DFT results

When Ge1 Se4 Tl2 Zn1 in I-42m is calculated with r²SCAN+rVV10 shifted to the HSE06 gap, the refractive index for 589 nm light polarised normal to the c axis is 3.57 and the index of refraction for c-polarized light (589 nm) is 3.56. When F6 Li1 Na2 Sc1 in P2<sub>1</sub>/c is calculated with r²SCAN, the energy above the convex hull is 12 meV per atom, the cohesion energy is 4.85 eV per atom and the density is 3.02 g/cm3. We ran r²SCAN+rVV10 on Ag1 I6 Pa1 in C2/m and found that its barycentre of the filled part of the I 5p band referenced to the valence band edge E<sub>v</sub> is -2.14 eV. We ran r²SCAN on Ag3 La4 Pt1 in Pmm2 and found that its mean Bader basin volume V<sub>Bader</sub> of La is 25.3 Å³, its mean Bader basin volume V<sub>Bader</sub> of Pt is 31.6 Å³ and its mean Bader basin volume V<sub>Bader</sub> of Ag is 30.2 Å³. We ran r²SCAN on K2 O6 Pa1 Pt1 in Fm-3m and found that its average interband ε₂ between 800 and 2500 nm is 0.49. We ran r²SCAN+U on BaSr2MnO5 in I4/mcm and found that its bulk modulus K is 90 GPa. We ran r²SCAN+rVV10 on Br2 Cl4 Rb2 Te1 in I4/m and found that its average Rb Bader charge is 0.88 e, its average Te Bader charge is 1.69 e, its average Br Bader charge is -0.52 e and its average Cl Bader charge is -0.60 e. When Ba1 Pd4 Sn12 in Im-3 is calculated with r²SCAN, the unscreened Drude plasma frequency ħω_p is 3.18 eV, the first (lowest) plasmon energy is 12.88 eV, the localized surface plasmon resonance quality factor −ε<sub>1</sub>/ε<sub>2</sub> at 633 nm is 0.31, the solar absorptance at zero transmittance is 31 %, the daylight transmittance of a 10 nm film is 17 % and the average interband ε₂ between 800 and 2500 nm is 66. We ran r²SCAN+rVV10 on As1 Sb2 Se1 Y4 in P2/m and found that its electric field gradient (EFG) V<sub>zz</sub> at arsenic nuclei is -1.60 ×10²¹ V/m², its η<sub>Q</sub>(As) is 0.81, its As quadrupolar coupling magnitude is 12.0 MHz, its highest NQR transition frequency for As is 6.63 MHz, its electric field gradient (EFG) V<sub>zz</sub> at selenium nuclei is -2.40 ×10²¹ V/m² and its η<sub>Q</sub>(Se) is 0.63. When Au3 La2 Sn1 in Pmm2 is calculated with r²SCAN, the closest Au–Sn contact distance is 2.74 Å, the smallest gold–gold separation d<sub>min</sub> is 2.78 Å and the closest La–Au contact distance is 3.25 Å. When Ga1 Pt8 Zn2 in C2/m is calculated with r²SCAN, the mean atomic volume is 14.9 Å³ per atom. We ran r²SCAN on IrGa2Al6 in P-62m and found that its average interband ε₂ between 800 and 2500 nm is 31. When C<sub>3</sub>H<sub>3</sub>LiMnO<sub>6</sub> in P2<sub>1</sub>3 is calculated with r²SCAN+U+rVV10, the C<sub>11</sub> is 40.3 GPa, the C<sub>12</sub> is 6.3 GPa and the C<sub>44</sub> is 9.8 GPa. When Mg3 Rh4 Y1 in P4/mmm is calculated with r²SCAN, the mean Bader basin volume V<sub>Bader</sub> of Y is 13.3 Å³, the mean Bader basin volume V<sub>Bader</sub> of Mg is 5.4 Å³ and the mean Bader basin volume V<sub>Bader</sub> of Rh is 24.7 Å³. When Ni2Zn3Sn2 in P63/mmc is calculated with r²SCAN, the reflectivity (450 nm) is 51 %, the reflectivity (550 nm) is 58 %, the reflectivity (633 nm) is 56 % and the reflectivity (650 nm) is 56 %. When C<sub>11</sub>H<sub>13</sub>BrO<sub>2</sub>Se in Cc is calculated with r²SCAN+rVV10, the enthalpy of formation is -0.15 eV per atom. When BaNi2SnSb in P4/nmm is calculated with r²SCAN, the density is 7.52 g/cm3. When Cs2 O14 Pu3 Te2 in P-1 is calculated with r²SCAN+U, the average Cs Bader charge is 0.92 e, the average Pu Bader charge is 2.76 e, the average Te Bader charge is 2.34 e and the average O Bader charge is -1.06 e. We ran r²SCAN on Au2 Co2 La5 in P-1 and found that its La 5d contribution to N(E<sub>F</sub>) in states per eV per La atom is 0.78, its La 4f contribution to N(E<sub>F</sub>) in states per eV per La atom is 0.091, its Co 3d contribution to N(E<sub>F</sub>) in states per eV per Co atom is 0.48 and its Au 5d contribution to N(E<sub>F</sub>) in states per eV per Au atom is 0.048. We ran r²SCAN+U on Al1 Fe1 O4 in I4<sub>1</sub>md and found that its electric field gradient (EFG) V<sub>zz</sub> at iron nuclei is -2.04 ×10²¹ V/m², its η<sub>Q</sub>(Fe) is 0.69, its electric field gradient (EFG) V<sub>zz</sub> at aluminum nuclei is -0.68 ×10²¹ V/m², its η<sub>Q</sub>(Al) is 0.37, its Al quadrupolar coupling magnitude is 2.40 MHz and its highest NQR transition frequency for Al is 0.702 MHz. We ran r²SCAN on Ag2 Fe1 Pd5 in I4/mmm and found that its Fe 3d contribution to N(E<sub>F</sub>) in states per eV per Fe atom is 0.41, its Pd 4d contribution to N(E<sub>F</sub>) in states per eV per Pd atom is 0.62 and its Ag 4d contribution to N(E<sub>F</sub>) in states per eV per Ag atom is 0.061. We ran r²SCAN+SOC on Mo1 Ti2 V1 in F-43m and found that its spin contribution to the magnetization is 0.51 T. We ran r²SCAN on Mg2 Sn4 Sr1 in C2/c (remark: metallic, and in good metals electrons carry most of the heat) and found that its B/G is 3.64, its longitudinal sound velocity is 3.29 km s⁻¹, its transverse acoustic velocity is 1.48 km s⁻¹, its average elastic wave velocity v<sub>m</sub> is 1.66 km s⁻¹, its Debye characteristic temperature is 164 K and its amorphous limit of the lattice thermal conductivity is 0.38 W/(m K). When Hf10AuSn7 in P-31m is calculated with r²SCAN, the mean atomic volume is 21.3 Å³ per atom.